Computed values

| Crystal | Case | Theory | Remark | ²H quadrupolar coupling constant (C_Q) [MHz] | EFG asymmetry parameter η |
|---|---|---|---|---|---|
| amorphous InGaZnO4 quenched at 3 K/ps | H atom (neighbours In at 1.70 Å (which has 3 O); nearest O at 2.77 and 2.80 Å) at interstitial H (charge -1; as H on metal; nearest metals In at 1.7 Å, Zn at 2.5 Å, Ga at 2.7 Å, Ga at 2.7 Å and Ga at 3.6 Å) | LAK on r²SCAN geometries | such values missed their lab check, which had only other elements; a learned potential made the glass; usually not the lowest form at this charge; includes a lasting rearrangement of the glass | 0.073 | 0.02 |